Simulation summary

At the PBEsol level, SnGeSi10 (Pm) shows a formation energy of 0.0 eV per atom.

According to PBE, a neutral antimony-on-indium antisite defect in InSbNi2O6 (R3) (40-atom host supercell) (remark: not the ground state) has a calculated widest gap near the Fermi level of 0.535 eV and a calculated gap between filled and empty levels of 0.535 eV.

According to r2SCAN, a neutral vacancy on the iodine sublattice in MgScSe2I (I-4m2) (vs. pure elements, 25 atoms/cell) (remark: doubtful: it includes the strain energy of another functional's geometry) has a formation energy of 3.3 eV.

At the HSE06@PBE level, the (11-20) face of PbSnSeTe (R3m) (6.7 Å slab) shows an electron affinity of 3.9 eV.